{"compound": "KVO2", "space_group": "P4/mmm", "method": "SCAN", "mean density of states in a window of roughly ±0.2 eV centred on EF [states/eV per atom]": 0.579, "average Fermi velocity [10⁵ m/s]": 2.023, "spin polarization P close to the Fermi level [%]": 100, "maximum local spin moment [μ_B]": 2.195}
{"compound": "Hf3SiO4", "space_group": "Imm2", "method": "GGA-PBE", "mean density of states in a window of roughly ±0.2 eV centred on EF [states/eV per atom]": 0.462}
{"compound": "HgBiO2", "space_group": "P63/mmc", "method": "BLYP", "mean density of states in a window of roughly ±0.2 eV centred on EF [states/eV per atom]": 0.490}
{"compound": "hexagonal close-packed Ti", "method": "GGA-PBE", "mean density of states in a window of roughly ±0.2 eV centred on EF [states/eV per atom]": 1.047, "average Fermi velocity [10⁵ m/s]": 2.794}
{"compound": "tetragonal SrNbO3", "method": "GGA-PBEsol", "mean density of states in a window of roughly ±0.2 eV centred on EF [states/eV per atom]": 0.261, "relative energy vs. the Pm-3m polymorph [meV per atom]": -6.38}
{"compound": "Ti2SSe3", "space_group": "P3m1", "system": "cell parameters taken from Mo2SSe3", "method": "LDA", "mean density of states in a window of roughly ±0.2 eV centred on EF [states/eV per atom]": 0.421}
{"compound": "SrAl4", "space_group": "I4/mmm", "system": "+3% equibiaxial strain in (110), other strain components zero", "method": "PW91", "mean density of states in a window of roughly ±0.2 eV centred on EF [states/eV per atom]": 0.275, "ΔE vs. the undeformed cell [meV per atom]": 15.86, "direction-averaged in-plane stress σip (positive for tension) [GPa]": 3.495}
{"compound": "LaScIn6", "space_group": "P4/mmm", "system": "(001) plane strained biaxially by +1.2%", "method": "GGA-PBEsol", "remark": "doubtful", "mean density of states in a window of roughly ±0.2 eV centred on EF [states/eV per atom]": 0.485, "ΔE vs. the undeformed cell [meV per atom]": 2.534}
{"compound": "YGa2", "space_group": "P6/mmm", "system": "uniaxial strain ε = +1.5% along [0001]", "method": "LDA", "mean density of states in a window of roughly ±0.2 eV centred on EF [states/eV per atom]": 0.409, "average Fermi velocity [10⁵ m/s]": 6.407, "ΔE vs. the undeformed cell [meV per atom]": 0.648, "uniaxial stress σ (positive in tension) [GPa]": 1.140}
{"compound": "La2Ni2In", "space_group": "P4/mbm", "method": "LAK", "mean density of states in a window of roughly ±0.2 eV centred on EF [states/eV per atom]": 0.669}
{"compound": "Si2CGe", "space_group": "P-4m2", "method": "GGA-PBE", "mean density of states in a window of roughly ±0.2 eV centred on EF [states/eV per atom]": 0.199}
{"compound": "Ba2HfTiSe6", "space_group": "Pmm2", "method": "PW91", "remark": "doubtful", "mean density of states in a window of roughly ±0.2 eV centred on EF [states/eV per atom]": 0.100}
{"compound": "Ba2FeVO6", "space_group": "Pmm2", "method": "GGA-PBEsol", "mean density of states in a window of roughly ±0.2 eV centred on EF [states/eV per atom]": 0.281, "spin polarization P close to the Fermi level [%]": -38.29, "maximum local spin moment [μ_B]": 3.197}
{"compound": "Ti2PBr", "space_group": "P-6m2", "system": "(0001) plane strained biaxially by +2%", "method": "AM05", "mean density of states in a window of roughly ±0.2 eV centred on EF [states/eV per atom]": 0.801, "average Fermi velocity [10⁵ m/s]": 1.968}
{"compound": "Pt2Ni2Ga3Al3", "space_group": "Pm", "system": "(001) plane strained biaxially by +3%", "method": "RPBE", "mean density of states in a window of roughly ±0.2 eV centred on EF [states/eV per atom]": 0.242, "ΔE vs. the undeformed cell [meV per atom]": 19.71, "direction-averaged in-plane stress σip (positive for tension) [GPa]": 6.350}
{"compound": "Pt3NiTe4", "space_group": "R3m", "system": "uniaxial strain ∥ [11-20]: -3.6%, transverse dimensions constant", "method": "rev-vdW-DF2", "mean density of states in a window of roughly ±0.2 eV centred on EF [states/eV per atom]": 0.485, "uniaxial stress σ (positive in tension) [GPa]": -5.208}